Computed values

orthorhombic Al2SiO5 (No. 58) (under biaxial strain of -1.5% in the (001) plane) was studied in GGA-PBE, where its CBM effective mass equals 0.44 mₑ.

rhombohedral HfNBr (No. 166) (cell parameters taken from HfNCl) was studied in LDA, where its CBM effective mass equals 0.92 mₑ.

Within GGA-PBE, Cu (under biaxial strain of -3% in the (110) plane) is found to have a ρ_calc of 9.044 g/cc, an average nearest-neighbor distance of 2.491 angstrom, a shortest Cu–X distance (X in the first shell) of 2.491 angstrom, a longest Cu bond length in the first coordination shell of 2.659 angstrom and an ε_⊥ (normal to the (110) plane) of 3.542 %. In the lab, unstrained Cu (fcc, Fm-3m) shows a density of 8.94 g/cm³.

A sheet of ordered GeTe0.5Se0.5 (ε_xx = +2%, other strain components zero, x ∥ shortest lattice vector) was studied in GGA-PBE, where its average nearest-neighbor distance equals 2.625 angstrom, its height difference Δz between the highest and lowest atoms equals 2.803 angstrom, its shortest Se–X distance (X in the first shell) equals 2.524 angstrom and its longest Se bond length in the first coordination shell equals 2.705 angstrom.

Within LDA, tetragonal ordered InP0.6As0.4 (No. 119) is found to have a ΔE_f of -0.21 eV per atom.

GaIn3O6 (R-3) was studied in SevenNet-l3i5 (machine-learned potential), where its bulk elastic modulus equals 122 GPa.

Within GGA-PBEsol, D022 VPd3 (I4/mmm) (+1.2% biaxial strain in the (001) plane) is found to have a length of lattice vector a of 3.860 angstrom, a cell parameter along the c axis of 7.599 angstrom, a ρ_calc of 10.86 g/cc, an average nearest-neighbor distance of 2.708 angstrom, a shortest V–X distance (X in the first shell) of 2.708 angstrom and a longest V bond length in the first coordination shell of 2.729 angstrom. In the lab, unstrained VPd3 (D022, I4/mmm) shows a = 3.847, c = 7.753 Å.

SnTe (P63/mmc) was studied in GGA-PBEsol (remark: doubtful: the gap is so narrow that the bands may be inverted), where its reciprocal of the direction-averaged inverse hole effective mass equals 0.070 mₑ. Experiment gives SnTe (Fm-3m) a hole mass of 0.125 m_e (3.6e+20 carriers per cm³, cyclotron mass, <111> pockets, p-type, Shubnikov-de Haas).

monoclinic GaAlPN (No. 6) was studied in MACE-MPA-0 (machine-learned potential), where its ΔE_f equals -0.59 eV per atom.

Within SevenNet-l3i5 (machine-learned potential), Pb2SrZr3O9 (P4/mmm) is found to have a ΔE_f of -2.65 eV per atom.

Within GGA-PBEsol, rhombohedral ZrAl2SrO6 (No. 155) is found to have a V/N of 10.2 A^3/atom.

trigonal Co3Rh2Ru (No. 156) was studied in MACE-MPA-0 (machine-learned potential), where its V/N equals 12.7 A^3/atom.

Zr2InC MAX phase (P63/mmc) was studied in GGA-PBEsol, where its V/N equals 17.9 A^3/atom.

Within GGA-PBE, InGa3Al2N6 (P-4m2) (+1.5% biaxial strain in the (001) plane) is found to have a length of lattice vector a of 3.285 angstrom, a cell parameter along the c axis of 13.53 angstrom, a ρ_calc of 5.253 g/cc, an average nearest-neighbor distance of 1.969 angstrom, a shortest Ga–X distance (X in the first shell) of 1.978 angstrom and a longest Ga bond length in the first coordination shell of 1.991 angstrom.

tetragonal rutile SnO2 ([100]–[001] shear strain: +1.12%) was studied in GGA-PBEsol, where its average nearest-neighbor distance equals 2.067 angstrom, its shortest Sn–X distance (X in the first shell) equals 2.067 angstrom and its longest Sn bond length in the first coordination shell equals 2.077 angstrom.

Within PET-OMAD-S+D3(BJ) (machine-learned potential), Ga2AlN3 (P63mc) is found to have an energy relative to the P3m1 ordering with 33% unlike pairs of 0.256 meV/atom.

Within r²SCAN, Zr3TaC4 (Pm-3m) is found to have a V/N of 12.5 A^3/atom.

tetragonal LiCu4PBi2 (No. 123) was studied in GGA-PBEsol, where its length of lattice vector a equals 3.652 angstrom, its cell parameter along the c axis equals 12.41 angstrom, its ρ_calc equals 7.126 g/cc and its average nearest-neighbor distance equals 2.463 angstrom.

wurtzite BeO (P63mc) (+1.2% biaxial strain in the (0001) plane) was studied in LDA, where its calculated energy band gap equals 7.07 eV. When unstrained BeO (bromellite, P63mc) is measured, the band gap is 10.2 eV.

Within GGA-PBEsol, ScInGaAlO6 (R3) (-1.5% biaxial strain in the (0001) plane) is found to have a calculated energy band gap of 3.18 eV.

orthorhombic ordered W0.5Mo0.5Ni (No. 25) (under biaxial strain of +0.8% in the (100) plane) was studied in PET-OMat-S (machine-learned potential), where its V/N equals 13.3 A^3/atom.

cubic BiCs3 (No. 225) was studied in MS2, where its calculated lowest direct band-gap energy E_dir equals 1.261 eV.

Within optB88-vdW, CsLiTa2O6 (Fm-3m) (remark: doubtful: it includes the strain energy of another functional's geometry) is found to have a ΔE_f of -2.80 eV per atom.

In2SeS (P-6m2) was studied in PBE+D3, where its CBM effective mass equals 0.10 mₑ.

Within GGA-PBE, Hf2TiNb2N5 (Immm) (remark: doubtful: it includes the strain energy of another functional's geometry) is found to have a ΔE_f of -1.42 eV per atom.

monoclinic ordered GaP0.5As0.5 (No. 6) was studied in GGA-PBEsol, where its ΔE_f equals -0.35 eV per atom.

Within GGA-PBE, orthorhombic ordered Ba0.5Sr0.5Hf0.5Ti0.5O3 (No. 47) ([001] axis strained uniaxially by +1.5%) is found to have a length of lattice vector a of 4.097 angstrom, a length of lattice vector b of 5.741 angstrom, a cell parameter along the c axis of 5.853 angstrom, a ρ_calc of 6.602 g/cc, an average nearest-neighbor distance of 2.185 angstrom and a shortest Ti–X distance (X in the first shell) of 1.993 angstrom.

Within HSE06@PBE, trigonal ordered ZnS0.5Se0.5 (No. 156) (38% unlike-species pairs, P3m1 ordering) is found to have a calculated energy band gap of 2.56 eV.

Within HSE06@PBE, MgO (Fm-3m) (+1% biaxial strain in the (001) plane) is found to have a calculated lowest direct band-gap energy E_dir of 6.351 eV. In experiments on unstrained MgO (Fm-3m), the band gap is 7.8 eV (direct).

rhombohedral ScLuYLaO6 (No. 146) was studied in rSCAN, where its reciprocal of the direction-averaged inverse hole effective mass equals 1.356 mₑ.

Within MACE-MPA-0 (machine-learned potential), KScZr2O6 (Pmm2) (remark: without LO-TO splitting) is found to have an ω_max(Γ) of 748 1/cm.

trigonal AlYO3 (No. 156) was studied in GW (G0W0@LDA), where its calculated lowest direct band-gap energy E_dir equals 4.801 eV.